First-principles data

When the (100) facet of Y₃GaC (Pm3̄m) (YGa termination above Y₂C and, on the other side, Y₂C termination above YGa) is calculated with r2SCAN, the surface energy γ̄ (mean of top and bottom surfaces) is 1.19 J/m² and the average tensile surface stress (τ_11 + τ_22)/2 is 0.8 N/m.